We ran r²SCAN+rVV10 on ordered AlSb0.25As0.75 (space group No. 215) and found that its elastic modulus c11 is 108 GPa, its elastic modulus c12 is 52.5 GPa and its elastic modulus c44 is 52.5 GPa.
We ran r²SCAN+rVV10 on C10H10Cl2 (space group P21) and found that its elastic modulus c44 is 3.4 GPa, its elastic modulus c55 is 5.6 GPa, its elastic modulus c66 is 5.7 GPa, its elastic modulus c15 is 1.1 GPa, its elastic modulus c25 is 1.6 GPa and its elastic modulus c35 is -3.7 GPa.
When ordered K0.2Na0.8F (space group No. 12) is calculated with r²SCAN + SOC, the r2SCAN Eg w/ SOC is 7.04 eV.
We ran r²SCAN+rVV10 on RbNaInCl3 (space group No. 11) and found that its occupation n_4p per Rb atom is 6.0, its DOS-weighted average of E − E_VBM over occupied Rb 4p states is -9.84 eV, its occupation n_5s per In atom is 1.8, its DOS-weighted average of E − E_VBM over occupied In 5s states is -2.04 eV, its occupation n_5p per In atom is 0.9 and its occupation n_3p per Cl atom is 5.7.
We ran r2SCAN meta-GGA on SrGa2Sn4 (space group No. 65) and found that its (ρλ)_max (worst transport axis) is 57.3 ×10⁻¹⁶ Ω m².
When RbSr2AtO6 (space group No. 148) is calculated with r²SCAN shifted to the HSE06 gap, the refractive index n (λ → ∞) is 1.82, the optical dielectric constant is 3.31, the real refractive index (589 nm) is 1.86, the birefringence Δn at long wavelengths is 0.022, the birefringence Δn at 589 nm is 0.027 and the Abbe no. is 23.
We ran r²SCAN+rVV10 on Cs2RbBr3 (space group No. 164) and found that its occupation n_5p per Cs atom is 6.0, its DOS-weighted average of E − E_VBM over occupied Cs 5p states is -6.26 eV, its occupation n_4p per Rb atom is 6.0, its DOS-weighted average of E − E_VBM over occupied Rb 4p states is -8.69 eV, its occupation n_4p per Br atom is 5.8 and its DOS-weighted average of E − E_VBM over occupied Br 4p states is -0.30 eV.
We ran r2SCAN meta-GGA on Y3InN2 (space group P63/mmc) and found that its absorption cross section per unit volume of a small sphere in water from 400 to 700 nm is 28 μm²/μm³ and its absorption cross section per unit volume of a small sphere in water from 700 to 1350 nm is 7.6 μm²/μm³.
We ran r²SCAN+U+rVV10 shifted to the HSE06 gap on Cs2MoSCl5 (space group No. 107) and found that its calculated E_onset − Eg is 0.14 eV, its direct absorption edge (α = 10 μm⁻¹) is 2.71 eV, its α_direct at λ = 589 nm is 0.00 per μm and its ideal PCE at 0.5 μm absorber thickness (direct transitions only) is 14.7 %.
When CdSiAsP (space group No. 9) is calculated with r2SCAN meta-GGA, the modulus of rigidity (G) is 38.3 GPa, the Young's modulus of elasticity is 98.4 GPa, the Poisson ratio is 0.28, the mass per unit volume is 4.54 g cm⁻³, the bulk modulus under hydrostatic loading is 75.3 GPa and the universal elastic anisotropy (AU) is 0.73.
We ran r2SCAN meta-GGA on YTiNi2 (space group No. 123) and found that its nearest-neighbour Ti–Ni distance is 2.54 angstrom and its nearest-neighbour Y–Ni distance is 3.00 angstrom.
When NbFe4Al3 (space group No. 123) is calculated with r2SCAN meta-GGA, the largest sphere-integrated spin magnetisation is 2.00 Bohr magnetons and the energy of the lowest competing magnetic order relative to the lowest altermagnetic order is -34 meV per magnetic atom.